First-principles data

AlN, Ta$_{\mathrm{Al}}$ defect, charge -1, spin 3/2, about Cs symmetry, nucleus: Al with 4 N at 1.86 to 1.95 Å, 2.93 Å from the atom with the most spin, mean of 2 alike
functional: r2SCAN on HSE06 geometries
remark: sensitive to the k-mesh
quadrupole coupling eQVzz/h of ²⁷Al: -4.62 MHz
net spin on the atom (in its Voronoi cell): 0.136 electrons

α-Al$_2$O$_3$ (R$\bar{3}$c), Ca$_{\mathrm{Al}}$ defect, charge 0, spin 1/2, about C1 symmetry, nucleus: Al with 6 O at 1.85 to 1.97 Å, 2.85 Å from the atom with the most spin
functional: DD-PBE0 on HSE06 geometries
quadrupole coupling eQVzz/h of ²⁷Al: 1.15 MHz
net spin on the atom (in its Voronoi cell): -0.004 electrons